SiMe3(OMe) adsorbed on amorphous HfO2 with 6.7 OH per nm², coverage 0.84 per nm², intact | r2SCAN+rVV10 (remark: one small patch, and a learned potential made the glass) | shortest bond length between an O atom of the adsorbate and an Hf atom of the surface 2.39 Å | maximum change in Si–O bond length upon adsorption 0.048 Å | maximum change in C–O bond length upon adsorption 0.025 Å | maximum change in Si–C bond length upon adsorption -0.015 Å